DFT results

With PBEsol, we obtain for SiC: 4H-SiC with 3 C, 1 P and 1 H added, and 1 Si removed, in charge state +1, structure 9a3e96 an energy difference ΔE with respect to the starting configuration of -0.22 eV.
Calculations on GaN: the GaN(10−10) surface with 1 O and 3 H added, structure 7beba7 with PBEsol yield an energy difference ΔE with respect to the starting configuration of -0.52 eV.
With PBEsol, we obtain for Si: the Si(001) surface with 1 Al and 3 H added, structure 09fb4e an energy difference ΔE with respect to the starting configuration of -1.48 eV.
Calculations on MoS2: monolayer MoS2 with 3 O and 1 Si added, structure 7c0b4d with PBEsol yield an energy difference ΔE with respect to the starting configuration of 0.59 eV.